At the HSE06 level, Pb2HfTiO6 [Imm2] shows a calculated band gap of 2.9 eV. At the PET-OMAD-S (machine-learned potential) level, AlNbPt₂ [No. 123] shows an elastic constant C44 of 125.3 GPa, a Poisson's ratio (Hill average) of 0.325, a longitudinal speed of sound in a polycrystal of 4.820 km/s, a transverse speed of sound in a polycrystal of 2.454 km/s and an elastic Debye temperature of 332.2 K.